compound, symmetry, case, measured, theory, remark, result
AcGaF6, #166, -, -, DFT-HSE06, -, mean atomic volume 13 Å³ per atom
ScRuC2, P4/nmm, -, -, r²SCAN+rVV10, -, computed electronic band gap 0.0 eV
CoAg3Zn4, #123, "(110)-oriented surface, 6.0 Å film", -, PBEsol+DMFT, -, largest long-lived d-shell local moment in the paramagnetic state 0.713 μ_B; maximum short-time (τ = 0) d-shell moment 1.430 μ_B; m*/m_band 1.829
AuSn4Sb, #15, "(010)-oriented surface, 8.7 Å film", -, DFT-PBEsol, doubtful, electronic DOS in a window of about ±0.2 eV centered on the Fermi energy 0.547 states/eV per atom
ZrAuInSn, Pmmm, "neutral Zr-on-Sn antisite, 32-atom cell, from the pure elements", -, DFT-PBEsol, -, E_f -0.3 eV
SnGeTe2, Pm, "Pb substituting for Ge (site 2 of 2), 1 in 8", -, r²SCAN-L, doubtful: it includes the strain energy of another functional's geometry, substitution energy E_sub -0.9 eV
SrYSb, I4/mmm, "P substituting for Sb, 25% P", -, DFT-r2SCAN, -, a-axis length 4.763 Å; unit-cell parameter c 17.02 Å; avg. dopant–NN distance (9 neighbors) 3.284 Å; volume change per atom -4.205 %
alpha-nickel(II) molybdate, -, "magnesium substituting for nickel (site 1 of 2), 1 in 4", undoped NiMoO4 (C2/m): band gap = 2.2 eV, DFT-HSE06, -, computed largest spacing between adjacent energy levels near the Fermi level 4.000 eV; computed HOMO-LUMO energy gap ΔE_HL 4.000 eV; total magnetization of the cell 6 μ_B; maximum local spin moment 1.682 μ_B
In4N2PAs, Cm, -, -, DFT-HSE06, -, computed electronic band gap 0.0 eV
La2Sb, P4/nmm, "(101) surface, 4.1 Å film", "bulk La2Sb (I4/mmm): band gap = 0 eV (a metal, no gap)", DFT-HSE06, -, computed electronic band gap 0.0 eV
HfCrSi, #62, -, -, optB86b-vdW, -, electronic DOS in a window of about ±0.4 eV centered on the Fermi energy 0.707 states/eV per atom
ordered SnS1.5Te0.5, #156, "bismuth substituting for tellurium, 1 in 4", -, DFT (LDA), -, electronic DOS in a window of about ±0.4 eV centered on the Fermi energy 0.273 states/eV per atom
Sc3In2AlN6, #164, "neutral aluminum-on-scandium antisite (site 1 of 2), 36-atom cell", -, DD-RSH-CAM, -, computed largest spacing between adjacent energy levels near the Fermi level 3.148 eV; computed HOMO-LUMO energy gap ΔE_HL 3.148 eV
Y2RuNi3P4, #115, "arsenic substituting for phosphorus (site 2 of 3), 1 in 16", -, DFT-r2SCAN, -, electronic DOS in a window of about ±0.4 eV centered on the Fermi energy 0.416 states/eV per atom
ruthenia (RuO2), #136, "(110)-oriented surface, 6.3 Å film", -, DFT-r2SCAN, -, electronic DOS in a window of about ±0.2 eV centered on the Fermi energy 0.768 states/eV per atom
SnPbSeTe, #119, -, -, TPSSh, doubtful: it includes the strain energy of another functional's geometry, ΔH_mix relative to Pb2SeTe (I41/amd) and Sn2SeTe (I41/amd) 5.760 meV atom⁻¹
V3GaC2, #194, "germanium substituting for gallium, 1 in 8", -, r²SCAN+SOC, -, electronic DOS in a window of about ±0.4 eV centered on the Fermi energy 0.536 states/eV per atom
Ti2Ni, #139, "(001)-oriented surface, 14.4 Å film", -, DFT-PBEsol, -, surface energy 2.6 J/m^2
Ni6GeTe2, #107, -, -, SevenNet-l3i5 (machine-learned potential), -, formation energy -0.2 eV/atom
Pd5Te2, #12, -, -, DFT-HSE06, -, computed electronic band gap 0.0 eV
MnFe2Ni3, #38, -, -, PET-OMat-S (machine-learned potential), -, mean atomic volume 11 Å³ per atom
ordered Zr2.5Ti1.5CoAg3, #107, -, -, r²SCAN+rVV10, -, total magnetic moment per atom 0.3 μB per atom
Ti2W2C3, C2/m, "(001) surface, 15.4 Å film", -, SOGGA, -, workfunction 4.0 eV
CoPtNi3Al3, #99, -, -, AM05, -, electronic DOS in a window of about ±0.4 eV centered on the Fermi energy 0.715 states/eV per atom